compound	space group	case	functional	remark	result
bare Cu2O(111)	-	ordered monolayer of the thiol C12H23F3S (R-SH → RS* + H*, R = 12,12,12-trifluorododecyl, H* on a surface anion), 2.15 molecules per nm², 2 per cell	optB88-vdW on rev-vdW-DF2 geometries	this kind of calculation missed its lab check; such changes were mostly too negative; a non-stoichiometric surface may be more stable; includes a rearrangement of the surface	WF shift vs. uncoated substrate (flat-band vacuum-level step) -0.43 eV
clean Si(001)-(2×1) surface with a nearby C atom in the nearest equivalent top site without a bond to the reaction site	-	reaction SiH2Cl2(g) → SiHCl2* + H* (dissociative adsorption) at the two atoms of one dimer (bare Si and bare Si), 2.36 nm² cell	r2SCAN+rVV10	this method missed its lab check on barriers	E_a (relative to the adsorbed state) 0.19 eV; E_TS relative to separated reactants -0.26 eV; reverse barrier 2.23 eV; overall energy barrier (largest rise from any state to a later one) 0.19 eV
hydrogen-passivated Si(100)-2×1 surface with a single H on every dimer atom	-	C atom (in CH3In; bonded to 3 H and In) of reacted InMe3 (split into CH3In (on Si) and 2 × CH3 (on Si)), coverage 0.85 per nm²	r2SCAN ΔSCF on r2SCAN+rVV10 geometries	its lab check passed, but had no case like this; other products may be lower	C 1s core-electron binding energy (CEBE) from the adsorbate-free substrate's vacuum level on a scale anchored to one measured line 288.32 eV
Si2Cl6 on the clean rutile TiO2(110) surface	-	coverage 0.87 per nm², intact	r2SCAN+rVV10	at best metastable, as a reacted form is lower in r2SCAN+rVV10; some Bader basins are ill defined	q_ads (Bader, net) 0.05 e
CH3Cl adsorbed at the Si-terminated (011) face of MnP-structured RhSi, with axes b < a < c	-	-	rev-vdW-DF2	this method missed its lab check	E_ad (negative = bound) -0.44 eV; E_form (ref. CH4(g), HCl(g), H2(g)) 0.41 eV
NO on Co(0001)	-	-	detailed balance with unit sticking on r2SCAN+rVV10//rev-vdW-DF2	the same calculation in rev-vdW-DF2 missed its lab check on binding energies	log10 of the desorption rate constant in s⁻¹ at 200 °C -8.2; log10 of the desorption rate constant in s⁻¹ at 300 °C -3.9; log10 of the desorption rate constant in s⁻¹ at 400 °C -0.9
a-In-Ga-O (cation ratio In:Ga = 1:2)	-	O atom (bonded to 2 In and 1 Ga; 2.78 Å from the defect) at an O vacancy holding two H (charge 0; as two H on metals; the missing O was bonded to 4 Ga; nearest metals Ga at 1.6 Å, Ga at 2.1 Å, Ga at 2.3 Å, Ga at 2.3 Å and Ga at 3.2 Å)	HSE06 on r2SCAN geometries	such values missed their lab check; a learned potential made the glass	NQCC C_Q for ¹⁷O 6.16 MHz
Al2Sc	Fd-3m	Sc_Al	RPBE + dilute-defect thermodynamics	not checked against measurements	apparent activation energy of defect formation at 300 °C in the perfectly stoichiometric compound 1.38 eV; E_f^eff (300 °C, 0.2 at.% excess Al) 2.75 eV; E_f^eff (300 °C, 0.2 at.% excess Sc) 0.00 eV
W (110), bare	-	reaction [S]* + TaCl5 → Cl* + [S]TaCl4* at a full inhibitor layer of butanethiol (bound by BuSH → C4H9* + S* + ½ H2; 2.7 per nm²), 1.48 nm² cell	rev-vdW-DF2//r2SCAN+rVV10	not checked against measurements; an unconfirmed saddle	E_TS relative to the separated reactants 0.22 eV; activation energy E_a referenced to the adsorbed state 0.98 eV
a-InGaZnO4 (low density, 4.75 g/cc)	-	H atom (of a hydroxyl; nearest O at 0.971 and 2.58 Å; its O has Zn at 2.08 Å (which has 4 O), Zn at 2.13 Å (4 O), In at 2.17 Å (5 O)) at interstitial H (charge -1; as a hydroxyl; nearest metals Zn at 2.5 Å, In at 2.6 Å, Zn at 2.6 Å, In at 3.0 Å and Zn at 3.0 Å)	HSE06 on r2SCAN geometries	such values missed their lab check, which had only other elements; a learned potential made the glass; it may ionize in a larger cell; metals trap two of the electrons, and in HSE06 such forms are almost never as stable as charge +1	NQCC C_Q for ²H 0.286 MHz; quadrupolar asymmetry 0.04
HF + Sc(OH)2(OSc(OH)2(H2O))(H2O) = ScF(OH)2(H2O) + Sc(OH)3(H2O) (aqueous, left to right)	-	undissociated molecules at 1 mol/L in pure water, no explicit solvent	ωB97M-V/SMD//B3LYP-D4	checked against only a few measurements; the continuum hydrates HF too weakly	ΔG_rxn at 25 °C -31.1 kJ/mol; electronic energy difference ΔE_el (products minus reactants) -17.3 kJ/mol
bare (110)-oriented molybdenum surface	-	C atom (in C2H6N; bonded to 3 H and N; one of 2 alike) of the adsorbed product of the step Hf(NMe2)4 → Hf(NMe2)3* + NMe2*, coverage 0.89 per nm²	RPBE ΔSCF on r2SCAN+rVV10 geometries	its lab check passed, but had no case like this; the product may have lower forms	E_B(C 1s) (E_F = 0, calibrated to one experimental line) 285.40 eV
vacuum-separated HfO2 (001) slab containing 6 cation planes and constructed from the nonpolar orthorhombic structure (space group Pbcn)	-	indexed on a 4.9 × 5.7 × 5.2 Å cell, with 2 H2O taken up on each face per 28 Å² cell	PBEsol on r2SCAN+rVV10 geometries	not checked against measurements	energy with respect to the bulk monoclinic (P21/c) phase and isolated H2O at 0 K 40.6 meV per cation; bulk energy of the parent phase with respect to monoclinic P21/c bulk 133.1 meV per cation
aluminum- and tantalum-codoped HfO2, space group Pbcn (No. 60), cation-site fractions 3.12% Al and 3.12% Ta	-	stress-free, one quasi-random Hf30AlTaO64 cell	r2SCAN+rVV10	-	mean Bader charge on Al atoms 2.60 e; mean Bader charge on Hf atoms 2.74 e; mean Bader charge on Ta atoms 3.06 e; mean Bader charge on O atoms -1.37 e
rutile TiO2 with 2 Al for Ti and 1 O vacancy in 8 formula units	-	one quasi-random cell, stress-free, space group Cm, the ideal rutile cell's axes a ≤ b, single domain at 0 K and fixed strain	DFT (PBEsol)	the same calculation in r2SCAN+rVV10 missed its lab check; undoped rutile TiO2 comes out much too soft	smallest principal component of the static permittivity tensor 31.9; intermediate principal static relative permittivity 42.8; largest principal static dielectric constant 58.7
HfSiO4 (amorphous)	-	reaction Hf-O + H2O → Hf-OH + H-O of one molecule with one Hf-O bond, at one 2.07 Å bond picked as typical, with the attacked Hf bonded to 6 O, and the leaving O to 3 Hf at angles of 98° and 138° to the bond	r2SCAN on r2SCAN+rVV10 geometries	the same calculation in r2SCAN+rVV10 missed its lab check on reaction energies; a learned potential made the glass; other bonds change too; the search is unsure in glasses with a metal; the attacked bond doesn't fully break	reaction energy relative to the gas-phase molecule and the pristine glass (negative = exothermic) -0.02 eV